Calculated properties

We ran HSE06 with spin-orbit coupling on As<sub>4</sub>Be<sub>2</sub>GeSi (space group Pc, No. 7) and found that its ΔE<sub>g</sub> (smallest vertical gap minus band gap, HSE06 with SOC) is 0.11 eV and its spin–orbit lowering of the HSE06 gap E<sub>g</sub> is 0.10 eV. We ran HSE06 with spin-orbit coupling on STe<sub>2</sub> (space group C2, No. 5) and found that its ΔE<sub>g</sub> (smallest vertical gap minus band gap, HSE06 with SOC) is 0.28 eV and its spin–orbit lowering of the HSE06 gap E<sub>g</sub> is 0.22 eV. We ran HSE06 with spin-orbit coupling on BiKMg (space group P4/nmm, No. 129) and found that its ΔE<sub>g</sub> (smallest vertical gap minus band gap, HSE06 with SOC) is 0.00 eV and its spin–orbit lowering of the HSE06 gap E<sub>g</sub> is 0.61 eV. When Ca4Sn3Te7 (space group R-3m) is calculated with HSE06 with spin-orbit coupling, the ΔE<sub>g</sub> (smallest vertical gap minus band gap, HSE06 with SOC) is 0.00 eV and the spin–orbit lowering of the HSE06 gap E<sub>g</sub> is 0.23 eV.